Simulation summary

* PbGe7 (P3m1): GFN1-xTB (tight binding) volume per atom 26.2 Å³ per atom
* K2Pb2S3 (No. 12): BEEF-vdW E_f -0.84 eV/atom
* ScAuAg (No. 107), -1% axial strain in the [110] direction: r2SCAN+SOC calculated band gap E_g 0.00 eV
* TaNb2W2V (Cmmm): r2SCAN+SOC volume per atom 16.5 Å³ per atom
* infinite-layer SrCuO2 (No. 123), +1.2% axial strain in the [110] direction: DFT-r2SCAN calculated band gap E_g 0.00 eV [experiment: unstrained SrCuO2 (phase not stated): optical gap 1.8 eV (charge-transfer gap)]
* ZrPtZn (No. 189), lattice parameters set to ZrPtAl values: SevenNet-0 (machine-learned potential) (remark: without LO-TO splitting) highest Γ-point phonon frequency 164 cm⁻¹
* BaAl2Te4 (No. 97): DFT-r2SCAN calculated E_g^dir 2.111 eV
* AlB2-type ZrB2 (P6/mmm), +0.5% biaxial strain in the (10-10) plane: MACE-MPA-0 (machine-learned potential) E_strain 0.965 meV atom⁻¹, avg. in-plane stress (+ = tension) 2.957 GPa
* ordered AlTe0.75S0.25 (No. 8): r2SCAN+D3(BJ) volume per atom 29.2 Å³ per atom
* AgCuHgGeS4 (No. 82): MS1 (remark: doubtful: it includes the strain energy of another functional's geometry) E_f -0.23 eV/atom
* spinel Ni2GeO4, biaxially strained by -1% in the (001) plane: DFT-PBEsol magnetic moment 0.57 μB/atom
* Sc2O (No. 186): DFT-r2SCAN density of electronic states g(E) within roughly 0.2 eV on either side of the Fermi level 0.872 states/eV per atom
* HfZrVN2 (No. 160): DFT-r2SCAN phonon resistivity ρ_ph perpendicular to c at T = 300 K 57.88 μΩ-cm, ρ_ph(300 K) along c 23.14 μΩ-cm, electron-phonon mass enhancement parameter λ 0.620, electron mean free path at 300 K 3.639 nm
* CsNaSn2Sb2 (No. 164): LAK (remark: doubtful: it includes the strain energy of another functional's geometry) E_f -0.22 eV/atom
* YRu2GeP (No. 107): PET-OMAD-S (machine-learned potential) volume per atom 16.2 Å³ per atom
* SrYAgS3 (No. 63): DFT-PBEsol static dielectric constant 17.9